DFT results

When the (110) brannerite O₆Ti₂U surface (slab thickness = 10.3 Å) is calculated with DFT (PBEsol) (remark: doubtful), the WF is 4.00 eV.

When the (101̄0) P₂YZr surface (R3̄m, No. 166) (slab thickness = 8.8 Å) is calculated with DFT (PBEsol), the WF is 3.88 eV.

When the (010) surface of La3Pd3Ge (Imm2) (10.8 Å film) is calculated with DFT (PBEsol), the WF is 3.33 eV.

We ran DFT-LDA on the (001) In₂Te surface (C2/m, No. 12) (slab thickness = 12.4 Å) (remark: doubtful) and found that its WF is 4.52 eV.

When a (110) thin film of AuLa₃Rh (approximately 12 Å thick, indexed in the unit cell of the ordered structure) is calculated with r2SCAN meta-GGA, the WF is 2.83 eV.

When a (010) film of Sc2Ni2Zn (about 8 Å thick (on the ordered crystal's own axes)) is calculated with r2SCAN meta-GGA, the WF is 3.91 eV.

When the (100) CrHf₂Si₂ surface (P4/mbm, No. 127) (slab thickness = 6.4 Å) is calculated with DFT (PBEsol), the WF is 3.87 eV.

When the (100) Nb₂Rh surface (I4/mcm, No. 140) (slab thickness = 6.2 Å) is calculated with r2SCAN+SOC, the WF is 3.75 eV.